Simulation summary

Q: What does GGA-PBEsol give for Ti3V2CN4 (space group I4mm)?
A: The average DOS within approximately ±0.4 eV of the Fermi level is 0.494 states/eV per atom.

Task: estimate the DFT-LDA result for ScFe4Si2 (space group P4_2/mnm).
Answer: average DOS within approximately ±0.4 eV of the Fermi level 0.931 states/eV per atom, spin polarisation of the electronic states near the Fermi level -2.18 % and largest single-site spin moment (m_max) 0.822 Bohr magnetons

Q: What does DFT-LDA give for a (110) slab of Ca3Pt4Ga2 (space group C2/m) (7.8 Å slab) (remark: doubtful: it includes the strain energy of another functional's geometry)?
A: The surface formation energy is 1.24 J m⁻².

Q: What does r²SCAN give for Rb3KC4O4 (space group Amm2) (remark: doubtful)?
A: The hole conductivity effective mass (directional harmonic mean) is 2.723 m_e.

Q: What does DD-r2SCANH give for a neutral Br vacancy defect in CuGaBr4 (space group I-4) (30 atoms per supercell)?
A: The calculated widest gap in the density of states around E_F is 3.071 eV, the calculated electronic gap between occupied and empty levels is 3.071 eV, the total spin magnetic moment of the cell is 1 Bohr magnetons and the largest single-site spin moment (m_max) is 0.302 Bohr magnetons.

Task: estimate the r²SCAN result for a (100) slab of TaVMo (space group P4/nmm) (7.8 Å slab).
Answer: calculated band-gap energy 0.00 eV

Task: estimate the GGA-PBEsol result for Ga2Te2Se (space group Cc).
Answer: V/N 28.8 Å³ per atom

Task: estimate the r2SCAN+SOC result for a substitutional Au impurity at the Pt site (site 4 of 4) in Pt9CuSn2 (space group P4/mmm) (1 of 18 replaced) (remark: doubtful: it includes the strain energy of another functional's geometry).
Answer: substitution energy 0.26 eV